Computed values

Task: estimate the rev-vdW-DF2 result for Mo(PF3)2(ads) on Si-terminated MoSi2(112), tetragonal phase.
Answer: nearest surface Si distance from adsorbate Mo 2.48 Å, shortest Mo_ads–Mo_surf distance 3.30 Å, Mo–P bond length in the adsorbate 2.35 Å and longest F–P bond in the adsorbed species 1.60 Å

Task: estimate the rev-vdW-DF2 result for Mo(CH3NCH2)(N(CH3)2)3 adsorbed on Si-terminated Mo5Si3(110).
Answer: nearest surface Si distance from adsorbate Mo 2.43 Å, shortest Mo_ads–Mo_surf distance 2.94 Å, nearest surface Mo distance from adsorbate C 2.22 Å, nearest surface Mo distance from adsorbate H 1.97 Å, nearest surface Si distance from adsorbate N 1.84 Å and nearest surface Mo distance from adsorbate N 2.19 Å